First-principles data

HSE06 gives Pb2CdSnS4 (Pmm2) a theoretical widest gap near the Fermi level of 0.206 eV and a theoretical gap between filled and empty levels of 0.206 eV. PBEsol gives tetragonal ordered Mg0.4Cd0.6S (100) (I-4m2) (d_slab = 6.1 Å) a theoretical smallest direct gap of 2.001 eV. r2SCAN+rVV10 predicts that trigonal CsYMnBr6 (11-20) (P312) (d_slab = 14.0 Å) has a net moment of 0.56 μB per atom. r²SCAN gives orthorhombic Ni4ZnO5 (001) (Immm) (d_slab = 14.6 Å) (remark: not the ground state) an electron affinity of 4.26 eV. r2SCAN+SOC predicts that orthorhombic Mg2La3Pt2AuIn (010) (Amm2) (d_slab = 6.6 Å) has a work function of 2.76 eV. HSE06 predicts that neutral lithium at an interstitial site (Li_i) in trigonal ordered NbWS0.5Te3.5 (P3m1) (periodic cell with 36 atoms) has a density of states within about 0.4 eV of the Fermi level of 0.344 states/eV per atom. HSE06 predicts that a neutral In vacancy (site 2 of 2) in In3Ga2N5 (Imm2) (30-atom cell) has a theoretical widest gap near the Fermi level of 1.202 eV, a theoretical gap between filled and empty levels of 1.202 eV, a net spin moment of the cell of 3 μB and a largest spin moment on one atom of 0.732 μB. rVV10 gives an isolated sheet of rhombohedral Sc2Se3 (R-3m) (1-layer-thick film) an energy of formation of -1.58 eV per atom. PET-OMAD-S (machine-learned potential) predicts that rhombohedral YRhAl4Ge2 (11-20) (R-3m) (d_slab = 8.2 Å) has a surface energy of 1.33 J/m². HSE06 predicts that monoclinic BaCaCuO3 (100) (C2/m) (d_slab = 6.2 Å) has a theoretical band gap of 0.00 eV. PBEsol gives a film, in (100) orientation, of PdCuGa (thickness t ≈ 8 Å) a density of states within about 0.2 eV of the Fermi level of 0.498 states/eV per atom. r²SCAN gives neutral tin on the platinum site (Sn_Pt) in cubic Ta6PtSn (Pm-3) (periodic cell with 32 atoms) a mean outward shift of the defect site's first shell of neighbours of 0.024 Å and a largest shift of a host atom of 0.032 Å.